First-principles data

PET-OMat-S (machine-learned potential) gives Mo₂VN₃ [#174] (remark: without LO-TO splitting) a top optical phonon of 647 cm-1.
DFT-PBEsol gives In₂GaAlN₄ [#82] (+1.5% biaxial strain in the (001) plane) a volume of 13.1 Å³/atom.
SevenNet-l3i5 (machine-learned potential) gives Pd₄GeHf [#187] a shear modulus (Hill average) of 12.57 GPa, a Young's modulus (Hill average) of 36.67 GPa, an elastic constant C11 of 181.1 GPa, an elastic constant C12 of 171.9 GPa, an elastic constant C13 of 101.6 GPa and an elastic constant C33 of 211.7 GPa.
DFT-PBEsol gives Fe₃Ge [#221] a net moment of 1.56 μB/atom. In experiments on it, the saturation moment per atom is 1.65 μB (cubic).
rev-vdW-DF2 gives 1T-HfSe2 [P-3m1] (-1.5% uniaxial strain along [11-20]) a calculated band gap of 0.33 eV. Experiment gives unstrained HfSe2 (CdI2 type, P-3m1) a band gap of 1.13 eV (indirect, optical absorption).
DFT-PBEsol gives HgGeSe2 [Pmn21] (+2.4% biaxial strain in the (001) plane) a hole mass (harmonic mean over directions) of 0.910 m_e and a mean in-plane stress, positive in tension of 1.322 GPa.
DFT-PBEsol predicts that a 2D slab of InTe has a calculated band gap of 1.30 eV.
DFT-HSE06 gives LiFeN [#186] (+1.5% uniaxial strain along [0001], other dimensions held) a calculated band gap of 0.95 eV.